With WC, we obtain for the (100) surface of LaRh2Si2N in I4/mmm (6.0 Å film) (remark: doubtful: it includes the strain energy of another functional's geometry) a surface energy per unit area of 2.03 J/m2.

With PBEsol, we obtain for the SrPt2Ge(10-10) surface in P6_3/mmc, no. 194 (slab thickness = 7.5 Å) a surface energy per unit area of 1.39 J/m2.

Calculations on the WIr2Al8(001) surface in Immm, no. 71 (slab thickness = 5.5 Å) with TM (remark: doubtful: it includes the strain energy of another functional's geometry) yield a surface energy per unit area of 2.31 J/m2.

With r2SCAN, we obtain for the Ag(311) surface in Fm-3m, no. 225 (slab thickness = 12.2 Å) a surface energy per unit area of 1.03 J/m2. In the lab, Ag (Fm-3m) shows a mean surface energy of 1.14 J/m² (crystal-vapor).

With MS-PBEl, we obtain for the Ca2Mg3La(110) surface in P4/mmm, no. 123 (slab thickness = 11.0 Å) (remark: doubtful: it includes the strain energy of another functional's geometry) a surface energy per unit area of 0.63 J/m2.

With mBEEF, we obtain for the Sc4FeGa(110) surface in C2/c, no. 15 (slab thickness = 12.5 Å) (remark: doubtful: it includes the strain energy of another functional's geometry) a surface energy per unit area of 1.08 J/m2.

With PBEsol, we obtain for the PdNi2B(001) surface in Cmcm, no. 63 (slab thickness = 13.3 Å) a surface energy per unit area of 2.36 J/m2.

With HSE06, we obtain for the CsCNSe(100) surface in Pnma, no. 62 (slab thickness = 12.1 Å) a surface energy per unit area of 0.10 J/m2.

With PET-MAD-S 1.6 (machine-learned potential), we obtain for the FrZnAs(11-20) surface in P-6m2, no. 187 (slab thickness = 8.5 Å) a surface energy per unit area of 0.32 J/m2.

With MACE-MPA-0 (machine-learned potential), we obtain for the Y5RuIr4(110) surface in P4/mmm, no. 123 (slab thickness = 9.6 Å) a surface energy per unit area of 1.27 J/m2.

Calculations on the (11-20) surface of In3Ga2P4Sb in R3m (6.2 Å film) with PBEsol+D3 (remark: doubtful: it includes the strain energy of another functional's geometry) yield a surface energy per unit area of 0.75 J/m2.

Calculations on the CdGeO3(001) surface in C2/c, no. 15 (slab thickness = 10.5 Å) with r²SCAN+D3(BJ) (remark: doubtful: it includes the strain energy of another functional's geometry) yield a surface energy per unit area of 1.09 J/m2.

With PBEsol, we obtain for the (010) surface of ZrCuSn in Pnma (4.3 Å film) a surface energy per unit area of 1.47 J/m2.

Calculations on the NbAuAl(11-20) surface in P-6m2, no. 187 (slab thickness = 13.1 Å) with HSE06 (remark: doubtful: it includes the strain energy of another functional's geometry) yield a surface energy per unit area of 1.77 J/m2.

With PBEsol, we obtain for the Au3InAl(010) surface in P2_1/m, no. 11 (slab thickness = 4.3 Å) a surface energy per unit area of 0.92 J/m2.

With PBEsol, we obtain for the Rb2VF2Cl4(110) surface in C2/m, no. 12 (slab thickness = 11.2 Å) a surface energy per unit area of 0.07 J/m2.

Calculations on the Mo2CoNi2Si4(11-20) surface in P-3m1, no. 164 (slab thickness = 5.6 Å) with HSEsol (remark: doubtful: it includes the strain energy of another functional's geometry) yield a surface energy per unit area of 2.18 J/m2.

With rev-vdW-DF2, we obtain for the YZn2Ge2(001) surface in Cmcm, no. 63 (slab thickness = 7.9 Å) (remark: doubtful: it includes the strain energy of another functional's geometry) a surface energy per unit area of 1.16 J/m2.

Calculations on the Au2SnBi(100) surface in Pmmn, no. 59 (slab thickness = 8.8 Å) with SevenNet-l3i5 (machine-learned potential) yield a surface energy per unit area of 0.39 J/m2.

With PET-MAD-S 1.6 (machine-learned potential), we obtain for the (10-10) surface of ScAgSn in P63mc (15.8 Å film) a surface energy per unit area of 1.39 J/m2.

Calculations on the Ag2S3(010) surface in Fdd2, no. 43 (slab thickness = 12.3 Å) with PBEsol yield a surface energy per unit area of 0.21 J/m2.

With PBEsol, we obtain for the ordered Mg0.4Cd0.6S(010) surface in Imm2, no. 44 (slab thickness = 10.2 Å) a surface energy per unit area of 0.59 J/m2.

Calculations on the CoSn4(100) surface in P4/nbm, no. 125 (slab thickness = 9.3 Å) with r²SCAN+rVV10 (remark: doubtful: it includes the strain energy of another functional's geometry) yield a surface energy per unit area of 1.05 J/m2.

With HISS, we obtain for the (001) surface of BaCdS2 in Pnma (20.7 Å film) (remark: doubtful: it includes the strain energy of another functional's geometry) a surface energy per unit area of 0.51 J/m2.

With BEEF-vdW, we obtain for the PdNiCu4(110) surface in P4/mmm, no. 123 (slab thickness = 9.4 Å) (remark: doubtful: it includes the strain energy of another functional's geometry) a surface energy per unit area of 1.48 J/m2.

Calculations on the α-NaSbS2(001) surface (slab thickness = 11.3 Å) with r2SCAN yield a surface energy per unit area of 0.22 J/m2.

With SevenNet-l3i5 (machine-learned potential), we obtain for the (100) surface of Ti3CoSi2 in Pnnm (12.6 Å film) a surface energy per unit area of 2.43 J/m2.

Calculations on the Sc3NiZn2(110) surface in P4/mmm, no. 123 (slab thickness = 4.6 Å) with BEEF-vdW (remark: doubtful: it includes the strain energy of another functional's geometry) yield a surface energy per unit area of 1.31 J/m2.

Calculations on the (010) surface of Sc5SeS5 in P-1 (16.4 Å film) with HSE12s (remark: doubtful: it includes the strain energy of another functional's geometry) yield a surface energy per unit area of 1.51 J/m2.

With r2SCAN, we obtain for the CaZnPH(11-20) surface in R-3m, no. 166 (slab thickness = 4.0 Å) a surface energy per unit area of 0.73 J/m2.

Calculations on the TiSiO4(001) surface in P-42_1m, no. 113 (slab thickness = 5.7 Å) with HSE06 yield a surface energy per unit area of 0.61 J/m2.

Calculations on the ordered Ta3W0.5Mo0.5(100) surface in I4/mmm, no. 139 (slab thickness = 11.4 Å) with r2SCAN yield a surface energy per unit area of 2.72 J/m2.